{"formula": "Y6Sn2TeSe3", "sg": "C2/m", "xc": "r2SCAN+rVV10", "electric field gradient Vzz at Sn [×10²¹ V/m²]": 0.25, "asymmetry parameter η of the Sn EFG tensor": 0.20, "electric field gradient Vzz at Te [×10²¹ V/m²]": 4.47, "asymmetry parameter η of the Te EFG tensor": 0.79}